Calculations on IrCuF₆ (P-1) with r2SCAN shifted to the HSE06 gap yield a refractive index for 589 nm light polarised at an angle of 39° to the a-axis of 2.75, a refractive index (589 nm, 40° from c) of 3.06 and an index of refraction at 589 nm for light polarized almost perpendicular to the ac-plane of 4.40.
With r2SCAN shifted to the HSE06 gap+SOC, we obtain for CuBiP₂Se₆ (P-31c) an ordinary-ray index of refraction at a wavelength of 589 nm of 3.72 and a c-axis refractive index at 589 nm of 2.92.
Calculations on Li3Mg2AuO6 (C2/m) with r2SCAN shifted to the HSE06 gap yield a refractive index at 589 nm normal to the ab plane of 2.17, a real part of the refractive index for E ∥ a at 589 nm of 2.29 and a refractive index n along [010] at λ = 589 nm of 2.30.
Calculations on C₁₂H₁₂Cl₂N₂O₄S (P-1) with r2SCAN+rVV10 shifted to the HSE06 gap yield a refractive index n along [010] at λ = 589 nm of 1.65, a refractive index for 589 nm light polarised at an angle of 34° to the a-axis of 1.88 and a refractive index (589 nm, 26° from c) of 1.98.
With r2SCAN+rVV10 shifted to the HSE06 gap, we obtain for Pr(NO₃)₃·6H₂O (P-1) a refractive index n at 36° from [010] (λ = 589 nm) of 1.54, a refractive index (589 nm, 7° from c) of 1.57 and a refractive index for 589 nm light polarised at an angle of 54° to the a-axis of 1.66.
With r2SCAN+rVV10 shifted to the HSE06 gap, we obtain for C14H18Cl2N2Pd (P-1) a refractive index n at 27° from [010] (λ = 589 nm) of 1.69, a refractive index for 589 nm light polarised at an angle of 47° to the a-axis of 1.84 and a refractive index for 589 nm light polarised at an angle of 48° to the a-axis of 1.90.
With r2SCAN shifted to the HSE06 gap, we obtain for GaCuTeS (I2₁2₁2₁) a real part of the refractive index for E ∥ a at 589 nm of 3.38, a refractive index n along [010] at λ = 589 nm of 3.36 and a c-axis refractive index at 589 nm of 3.34.
Calculations on PbTl₂K₂Cl₆ (C2/m) with r2SCAN shifted to the HSE06 gap+SOC yield a refractive index for 589 nm light polarised at an angle of 29° to the a-axis of 1.91, a refractive index n along [010] at λ = 589 nm of 1.96 and a refractive index (589 nm, 48° from c) of 1.98.
Calculations on SnGaInF₆ (P3m1) with r2SCAN+rVV10 shifted to the HSE06 gap yield an ordinary-ray index of refraction at a wavelength of 589 nm of 1.87 and a c-axis refractive index at 589 nm of 1.81.
Calculations on Rb2TiBr5 (Pmmm) with r2SCAN+U+rVV10 shifted to the HSE06 gap yield a real part of the refractive index for E ∥ a at 589 nm of 1.83, a refractive index n along [010] at λ = 589 nm of 1.88 and a c-axis refractive index at 589 nm of 1.86.
Calculations on C₃H₅NO (P2₁/c) with r2SCAN+rVV10 shifted to the HSE06 gap yield a refractive index for 589 nm light polarised at an angle of 18° to the a-axis of 1.52, a refractive index n along [010] at λ = 589 nm of 1.71 and a refractive index (589 nm, 14° from c) of 1.73.
With r2SCAN+rVV10 shifted to the HSE06 gap, we obtain for C3H7CdNO6 (Pna21) a real part of the refractive index for E ∥ a at 589 nm of 1.60, a refractive index n along [010] at λ = 589 nm of 1.60 and a c-axis refractive index at 589 nm of 1.61.